First-principles data

Q: What does PBE give for Ag2O3 (Fdd2)?
A: The harmonic mean of the directional hole effective masses is 3.129 m_0.

Q: What does PBEsol give for TiSn3S8 (R-3m)?
A: The harmonic mean of the directional hole effective masses is 0.797 m_0.

Q: What does LDA give for Na3CuO3 (P42/mnm) (remark: doubtful)?
A: The harmonic mean of the directional hole effective masses is 7.598 m_0.

Q: What does PBEsol give for GaY2N3 (P3m1)?
A: The harmonic mean of the directional hole effective masses is 1.871 m_0, the G_VRH is 29.99 GPa, the isotropic Young's modulus in the Voigt–Reuss–Hill (VRH) scheme is 83.20 GPa, the elastic stiffness coefficient c11 is 175.7 GPa and the elastic stiffness coefficient c12 is 88.79 GPa.

Q: What does LDA give for β-NaFeO2-type LiGaSe₂?
A: The harmonic mean of the directional hole effective masses is 0.515 m_0.

Task: estimate the PBE result for zinc-blende GaN (F-43m) (+1.5% uniaxial strain along [001]).
Answer: harmonic mean of the directional hole effective masses 0.334 m_0, strain energy per atom 1.354 meV atom⁻¹ and uniaxial stress σ (positive in tension) 2.555 GPa
When unstrained GaN (wurtzite, P63mc) is measured, the hole mass is 0.8 m_e (approximate).

Task: estimate the PBEsol result for ordered SrClBr₀.₅I₀.₅ (R3m) (+1.2% (0001) biaxial strain).
Answer: harmonic mean of the directional hole effective masses 1.562 m_0, strain energy per atom 0.798 meV atom⁻¹ and average in-plane normal stress (+ tensile, − compressive) 0.312 GPa

Q: What does PBEsol give for Sr2TiSnO6 (Fm-3m) (-1% biaxial strain in the (001) plane) (remark: doubtful)?
A: The harmonic mean of the directional hole effective masses is 1.081 m_0.

Q: What does PBEsol give for BaSrZr2O6 (P4/mmm) (+1.6% uniaxial strain along [001]) (remark: doubtful)?
A: The harmonic mean of the directional hole effective masses is 1.257 m_0.

Task: estimate the PBE result for a sheet of FeCl3 (remark: doubtful).
Answer: harmonic mean of the directional hole effective masses 4.611 m_0

Task: estimate the PBEsol result for MgCu₂TiTe₄ (I-4) (remark: doubtful).
Answer: harmonic mean of the directional hole effective masses 0.865 m_0

Q: What does PBEsol give for ordered AlP₀.₂₅Sb₀.₇₅ (Pmm2) (+1% (001) biaxial strain) (remark: doubtful)?
A: The harmonic mean of the directional hole effective masses is 0.351 m_0.